{"compound": "orthorhombic Zr2W2C3", "space_group": "No. 44", "method": "PBEsol", "K0 [GPa]": 260}
{"compound": "hexagonal Al3PAs2", "space_group": "No. 186", "system": "-2% axial strain in the [1-100] direction", "method": "r2SCAN", "average transverse strain [%]": 0.488}
{"compound": "Ca4Nb2Se9", "space_group": "P63/m", "method": "DD-RSH-CAM", "calculated lowest direct bandgap [eV]": 2.156}
{"compound": "PbSiC", "space_group": "Cm", "method": "r2SCAN", "mean density of states in a window of roughly ±0.2 eV centred on EF [states/eV per atom]": 0.304}